* Ba2LaTaO6 [R-3], -1% biaxial strain in the (0001) plane: PBEsol computed direct gap E_g,dir 3.836 eV
* ordered Ca2IrIn0.5Ga0.5N [I4/mmm, #139]: HISS average volume per atom 19.5 A^3/atom
* RaHfO3 [Pm-3m]: PET-MAD-S 1.6 (machine-learned potential) frequency of the lowest Γ-point optical mode (negative values denote imaginary frequencies) 105.4 cm^-1
* Ir2CoScB2 [Cccm, #66], +2% biaxial (010) strain at constant perpendicular cell length: r²SCAN frequency of the lowest Γ-point optical mode (negative values denote imaginary frequencies) 14.96 cm^-1
* PbAlO3 [P-31m, #162]: PBEsol enthalpy of formation -1.90 eV per atom
* Sn4MgSe5 [R-3m, #166], (0001) biaxial strain, ε = -0.5%: PET-OMat-S (machine-learned potential) (remark: without LO-TO splitting) highest-frequency Γ mode without LO–TO splitting 230 cm^-1
* CdMgSrAs2O8 [R3, #146]: AM05 (remark: doubtful) reciprocal of the direction-averaged inverse hole effective mass 3.728 m_0
* SrCr2Sb2 [P-3m1]: HSE06 density of states within about 0.2 eV of the Fermi energy 0.227 states/eV per atom, spin polarization around the Fermi energy 100 %, G_H 20.80 GPa, E_Hill 54.26 GPa, C11 76.20 GPa, C12 36.61 GPa